Computed values

- α-cristobalite SiO2(101) with 4.9 single silanols per nm², C atom (in C7H15N2, which has no bond to the surface; bonded to 3 H and N; one of 2 alike) of reacted N,N'-dimethyl-2,4-pentanediimine (enamine) (turned into C7H15N2 (with H from the slab, with no bond to the surface)), coverage 0.61 per nm²: PBEsol ΔSCF on r²SCAN+rVV10 geometries (remark: its lab check passed, but had no case like this; other products may be lower) C 1s core-level binding energy (CLBE, from the surface's pre-adsorption vacuum level, aligned to one measured peak) 291.66 eV